DFT results

Zr₄N₃H (R3m) / r2SCAN / crystallographic density D_x: 6.89 g/cm^3 / formation energy with respect to competing phases: 7 meV per atom / E_coh per atom: 6.55 eV per atom / N(E_F): 0.23 per eV per atom
LiMnAu (P4/nmm) / r2SCAN / crystallographic density D_x: 9.22 g/cm^3 / formation energy with respect to competing phases: 70 meV per atom / E_coh per atom: 3.08 eV per atom / N(E_F): 0.42 per eV per atom
Li₃SmI₆ (C2/m) / r2SCAN+rVV10 / crystallographic density D_x: 4.59 g/cm^3 / formation energy with respect to competing phases: 19 meV per atom
KAuH₃ (I4/mmm) / r2SCAN+rVV10 / crystallographic density D_x: 5.76 g/cm^3 / formation energy with respect to competing phases: 4 meV per atom / E_coh per atom: 2.58 eV per atom
In₄Se₂S₃ (P-3m1) / PBEsol / crystallographic density D_x: 5.68 g/cm^3 / formation energy with respect to competing phases: 39 meV per atom / N(E_F): 0.22 per eV per atom
CuCd₂AlSe₄ (I-42m) / r2SCAN+rVV10 / crystallographic density D_x: 5.31 g/cm^3 / formation energy with respect to competing phases: 13 meV per atom / E_coh per atom: 3.39 eV per atom
Na4MgGa10Ge(N3)4N12 (Cmc21) / r2SCAN / crystallographic density D_x: 4.22 g/cm^3 / formation energy with respect to competing phases: 35 meV per atom / E_coh per atom: 4.25 eV per atom
Ta₆O (Fddd) / r2SCAN / crystallographic density D_x: 16.05 g/cm^3 / formation energy with respect to competing phases: 12 meV per atom / E_coh per atom: 7.84 eV per atom / N(E_F): 0.53 per eV per atom
Ca₂ReO₄(AsO₄) (I-4) / r2SCAN / crystallographic density D_x: 5.21 g/cm^3 / formation energy with respect to competing phases: -13 meV per atom / E_coh per atom: 5.46 eV per atom
Ga₂Sb₂Te₅ (P-3m1) / r2SCAN+rVV10 / crystallographic density D_x: 5.88 g/cm^3 / formation energy with respect to competing phases: 13 meV per atom / E_coh per atom: 2.91 eV per atom
Fe₂AlSi (Fm-3m) / r2SCAN / crystallographic density D_x: 6.48 g/cm^3 / formation energy with respect to competing phases: 33 meV per atom / E_coh per atom: 4.64 eV per atom / N(E_F): 0.63 per eV per atom
CdMoSeO₆ (P2₁2₁2) / r2SCAN+rVV10 / crystallographic density D_x: 5.36 g/cm^3 / formation energy with respect to competing phases: 60 meV per atom / E_coh per atom: 4.53 eV per atom